Task: estimate the LDA result for CuHfP2 (space group P4/nmm).
Answer: calculated band gap 0.00 eV

Measurements on unstrained AlN (adamantine, P63mc) find a band gap of 6.2 eV (300 K).
Q: What does r²SCANh give for aluminum nitride (space group Fm-3m, No. 225) (-1.5% biaxial strain in (111), no Poisson relaxation)?
A: The calculated band gap is 6.37 eV.

Task: estimate the PBEsol result for CaZnCl4 (space group I41/a, No. 88) (remark: doubtful).
Answer: hole mass (harmonic mean over directions) 1.528 m_e

Q: What does PBEsol give for Nb8AsP7 (space group Cmm2, No. 35) (external pressure of 12 GPa)?
A: The volume is 14.9 Å³ per atom.

Q: What does PBEsol give for TaFeRh2 (space group P4/mmm, No. 123)?
A: The energy of formation is -0.43 eV per atom.

Q: What does HSE06 give for Na2Al2Po3Te (space group Fmm2)?
A: The volume is 30.9 Å³ per atom.

Task: estimate the WC result for NbRhPb (space group F-43m, No. 216).
Answer: volume 20.1 Å³ per atom

Task: estimate the SevenNet-0 (machine-learned potential) result for Ag2CdSiSSe3 (space group Cm) (-1% biaxial strain in the (001) plane).
Answer: volume 25.6 Å³ per atom